Calculated properties

dichromium carbide in Pnnm by r²SCAN => equilibrium crystal shape (ECS) elongation 1.01, flatness of the minimum-surface-energy crystal shape 1.01, relative area of the most exposed facet family in the Wulff construction 25 %, mean specific surface energy of the Wulff polyhedron 2.48 J/m2, E_form (5 nm NP) 0.216 eV per atom, Wadell sphericity of the Wulff polyhedron 0.95
Sc3FeC4 in Immm, He_i center by r²SCAN => Δμ_tot of the cell upon incorporation of a single He atom 0.86 μB
Sm3TaO7 in C2221 by r²SCAN => modulus of rigidity 82 GPa, modulus of elasticity 207 GPa
Th2ReAl3 in P6_3/mmc by r2SCAN+rVV10 => bulk modulus B 115 GPa
Nb2PdTe6 in C2/m by vdW-DF-cx => ρ 7.68 g/cm^3, energy above the convex hull of competing phases 32 meV/atom, D(EF) 0.43 per eV per atom
CsSn4O8 in I4/m by r²SCAN => net magnetic moment μ 0.00 μB/atom
Mg2HgSe3 in P-4m2 by r2SCAN+rVV10 => bulk modulus B 51 GPa
Hf4GaP(211) slab in P4/mcc by r2SCAN+rVV10 => surface energy per unit area 2.28 J/m2
Cs2ZrGe3O9 in P6_3/m, neutral V_O center, oxygen-rich environment by r²SCAN => formation enthalpy 3.72 eV
Ca2CoIrO6 in P21/c by r²SCAN => ρ 6.31 g/cm^3, energy above the convex hull of competing phases 54 meV/atom, cohesive energy (E_coh) 5.27 eV per atom
BaGa2Se4 in Cccm by r2SCAN+U, at the excited state's structure => energy depth of the 5d state of trivalent cerium below the conduction-band edge 0.39 eV
α-nickel(II) molybdate by r²SCAN => net magnetic moment μ 0.00 μB/atom
La4PdCu3 in Pmm2 by r²SCAN (remark: the magnetic order is undecided) => net magnetic moment μ 0.03 μB/atom
β-strontium imide by r2SCAN+rVV10 (remark: with most of the surface rearranged) => equilibrium crystal shape (ECS) elongation 1.43, flatness of the minimum-surface-energy crystal shape 1.051, relative area of the most exposed facet family in the Wulff construction 75 %, mean specific surface energy of the Wulff polyhedron 0.43 J/m2, E_form (5 nm NP) -0.816 eV per atom, Wadell sphericity of the Wulff polyhedron 0.79
Gd3Pd5 in Cmcm by r²SCAN => bulk modulus B 104 GPa
Sr5La5CuNi4O20 in P1 by r2SCAN, quasi-harmonic to first order => mean linear thermal expansion coefficient at 300 K from r2SCAN 11.6 ppm/K, average linear thermal expansion coefficient from 300 to 1000 K calculated with r2SCAN 12.9 ppm/K, average Grüneisen parameter at 300 K (r2SCAN) 1.88, αV BT (300 K, r²SCAN) 5.07 MPa/K
Cs2TiS3 in Cmcm by HSE06 => calculated bandgap 2.23 eV
Ta3SiC in Cmcm by r²SCAN => modulus of rigidity 134 GPa, modulus of elasticity 343 GPa
Li2RhCu in Pmmm by r2SCAN+rVV10, from the Fermi surface => direction-averaged plasma frequency 5.58 eV
V4Pt2CN in P-3m1 by r²SCAN (remark: the magnetic order is undecided) => largest atomic magnetic moment 0.38 μB, magnetisation μ0M 0.00 T, absolute value of the spin polarization at EF 0.00 %, FM stabilisation energy against the most favourable competing order -1 meV per magnetic atom
BaTl8(111) slab in I4/mmm by r2SCAN+rVV10 => surface energy per unit area 0.57 J/m2
Mg3Ni2Al9 in Immm, (100) surface, no spin by r2SCAN+rVV10 => work function φ 4.24 eV
MgSbO2Cl in P2_1/m by HSE06 => calculated bandgap 4.35 eV
C15 ZrFe2 in Fd-3m, (311) surface by r²SCAN => surface energy per unit area 2.39 J/m2
Cu3SbTe4 in I-42m, (211) surface by r2SCAN+rVV10 => surface energy per unit area 0.47 J/m2
MgHg2 in I4/mmm by PBEsol => net magnetic moment μ 0.00 μB/atom
B2 LuZn(100) slab by r²SCAN => surface energy per unit area 1.55 J/m2
ordered Mg0.25Hg0.25Zn0.5S in I-42m by r2SCANh => average volume per atom 21.7 Å³ per atom
Sc3Sn7(010) slab in Cmmm by r²SCAN => surface energy per unit area 0.57 J/m2
MgGeTeO6 in P-31c by r²SCAN => EST(h⁺) 0.76 eV, depth of the hole polaron level 1.93 eV
Ca2Sn3O8 in C2/m by the study of doping limits (r2SCAN, against HSE06's band edges) => E_CBM − E_pin for n-type doping -0.36 eV, p-type doping limit above the VBM 1.40 eV
Sr5Fe5O14 in C2/m by r²SCAN => largest atomic magnetic moment 3.52 μB, magnetisation μ0M 0.00 T, absolute value of the spin polarization at EF 0.00 %, FM stabilisation energy against the most favourable competing order -102 meV per magnetic atom